Calculated properties

- hydroxylated w-ZnO(0001) with a bridging OH coverage of 5.6 nm⁻², C atom (in C5H7O2; bonded to O and 2 C; one of 2 alike) of reacted acetylacetone (enol) (split into C5H7O2 (on Zn) and H (on O)), at a coverage of 0.92/nm²: r2SCAN ΔSCF on r2SCAN+rVV10 geometries (remark: not checked against measurements; the slab has an unscreened polarization field; other products may be lower) initial-state part of the C 1s shift (relative to C bonded to O and 2 C in gaseous Hacac, C-O 1.25 Å, C-C 1.43 to 1.50 Å) -0.82 eV
- CoCl2 (10-14) with one CoCl2 unit added, reaction CoH* + Cl* → CoHCl(g) at the added Co atom (originally bonded to 4 Cl), surface unit cell of 1.49 nm²: RPBE//r2SCAN+rVV10 (remark: not checked against measurements; a structure isn't fully relaxed; its electronic state is in doubt) E_des(etch product) 1.08 eV